DFT results

1. 1T-hafnium disulfide (space group P-3m1, no. 164), Ir substituting for Hf (Ir_{Hf}): hybrid DFT (HSE06) (remark: a further charge may be stable) highest thermodynamically stable charge state 0.00 e, lower limit of the stable charge states -1 e
2. ordered Mg0.125Zn0.875Se (space group F-43m, no. 216), interstitial H (H_{i}), chemically ordered alloy: r²SCAN with HSE06 band edges (remark: a lower state may be missing) highest thermodynamically stable charge state 1 e, lower limit of the stable charge states -1 e
3. ordered Mg0.5Zn0.5O (space group Pmc2_1, no. 26), Na substituting for Mg (Na_{Mg}), chemically ordered alloy: r²SCAN with HSE06 band edges (remark: a further charge may be stable; this method missed its lab check) highest thermodynamically stable charge state 0.00 e, lower limit of the stable charge states -1 e
4. ordered GeSe0.25S0.75 (space group P-1, no. 2), I substituting for Se (I_{Se}), chemically ordered alloy: r²SCAN+rVV10 with HSE06 band edges (remark: this method missed its lab check) highest thermodynamically stable charge state 1 e, lower limit of the stable charge states -1 e
5. zinc blende cadmium sulfide (space group F-43m, no. 216), interstitial Ag (Ag_{i}): hybrid DFT (HSE06) (remark: a lower state may be missing; this method missed its lab check) highest thermodynamically stable charge state 1 e, lower limit of the stable charge states 0.00 e
6. Aurivillius-phase strontium bismuth tantalate (space group Cmc2_1, no. 36), interstitial Mg (Mg_{i}): hybrid DFT (HSE06) (remark: a further charge may be stable; a lower state may be missing; this method missed its lab check) highest thermodynamically stable charge state 2 e, lower limit of the stable charge states 0.00 e
7. silicon, Ti substitutional (Ti_{Si}): DD-RSH-CAM (remark: this method missed its lab check) highest thermodynamically stable charge state 0.00 e, lower limit of the stable charge states -1 e